Computed values

CH3CH2O adsorbed on Pt(111) by rev-vdW-DF2 → closest O(ads)–Pt(surf) contact 2.17 angstrom, adsorbate C–H bond length 1.10 angstrom, length of the C–C bond in the adsorbed state 1.51 angstrom, adsorbate C–O bond length 1.46 angstrom